Simulation summary

DFT (r2SCAN) predicts that SrIrSiO6 in P312, trigonal has an elastic constant C11 of 271 GPa, an elastic constant C12 of 123 GPa, an elastic constant C13 of 66.4 GPa, an elastic constant C33 of 143 GPa, an elastic constant C44 of 47.1 GPa and an elastic constant C15 of 19.9 GPa.
DFT (r2SCAN) gives CrPtGa in Cm, monoclinic an elastic constant C11 of 190 GPa, an elastic constant C12 of 137 GPa, an elastic constant C13 of 90.6 GPa, an elastic constant C22 of 229 GPa, an elastic constant C23 of 128 GPa and an elastic constant C33 of 235 GPa.
DFT (r2SCAN) predicts that Mg2Cu2Ga in Immm, orthorhombic has an elastic constant C11 of 159 GPa, an elastic constant C12 of 78.6 GPa, an elastic constant C13 of 40.4 GPa, an elastic constant C22 of 157 GPa, an elastic constant C23 of 40.7 GPa and an elastic constant C33 of 111 GPa.
r2SCAN+rVV10 gives GeSbSe in Pnna an elastic constant C11 of 53.8 GPa, an elastic constant C12 of 33.2 GPa, an elastic constant C13 of 13.5 GPa, an elastic constant C22 of 59.4 GPa, an elastic constant C23 of 14.0 GPa and an elastic constant C33 of 21.5 GPa.
DFT (r2SCAN) predicts that LaNiGa in P2_1/c, monoclinic has an elastic constant C46 of -16.3 GPa.
DFT (r2SCAN) gives CaTa4O11 in P6_322, hexagonal an elastic constant C11 of 242 GPa, an elastic constant C12 of 196 GPa, an elastic constant C13 of 111 GPa, an elastic constant C33 of 385 GPa and an elastic constant C44 of 90.9 GPa.
DFT (r2SCAN) predicts that HfTiSi in P-62m, hexagonal has an elastic constant C11 of 286 GPa, an elastic constant C12 of 75.8 GPa, an elastic constant C13 of 109 GPa, an elastic constant C33 of 207 GPa and an elastic constant C44 of 119 GPa.
r2SCAN+rVV10 gives C4H18Cl6Hg3N2O2S2 in P-1 an elastic constant C44 of 7.5 GPa, an elastic constant C55 of 14.3 GPa, an elastic constant C66 of 10.9 GPa, an elastic constant C14 of 0.2 GPa, an elastic constant C15 of 3.4 GPa and an elastic constant C16 of -1.3 GPa.